Calculated properties

| compound | symmetry | case | functional | result |
|---|---|---|---|---|
| In18WN20 | Pmn21 | (010) surface | r2SCAN | surface energy per unit area 1.26 J/m² |
| (2 0 3)-oriented monoclinic N9 Ta7 surface | C2/m, monoclinic | - | r2SCAN | workfunction 3.23 eV |
| (0 0 1)-oriented tetragonal Cs1 Ge2 Hf2 S2 surface | I4/mmm, tetragonal | - | r²SCAN+rVV10 | surface energy per unit area 0.20 J/m² |
| (1 0 0)-oriented orthorhombic Al4 Sb2 Te3 surface | Imm2, orthorhombic | - | r²SCAN+rVV10 | surface energy per unit area 0.59 J/m² |